Computed values

Q: What does MACE-MPA-0 (machine-learned potential) give for SrCa₄Bi₂O₂ in Pmm2, #25?
A: The volume per atom is 26.1 A^3/atom.

Q: What does LAK give for Hf₂GaN in P6₃/mmc, #194?
A: The volume per atom is 15.7 A^3/atom.

Q: What does PET-OMAD-S+D3(BJ) (machine-learned potential) give for BaSeBr in Immm, #71?
A: The volume per atom is 33.4 A^3/atom.

Q: What does r2SCAN meta-GGA give for In4GeP2S in I-42m?
A: The volume per atom is 26.7 A^3/atom.

Task: estimate the r2SCAN meta-GGA result for Li₂TlAsTe₄ in I4̄2m, #121.
Answer: volume per atom 31.6 A^3/atom

Q: What does DFT-LDA give for MgGePAs in I2₁2₁2₁, #24?
A: The volume per atom is 22.7 A^3/atom.

Q: What does Stillinger-Weber (force field) give for Cd8S6SeTe in R3m (+1% uniaxial strain along [0001])?
A: The volume per atom is 26.3 A^3/atom.

Task: estimate the DFT-LDA result for AlGa₃O₄ in C2, #5.
Answer: volume per atom 13.1 A^3/atom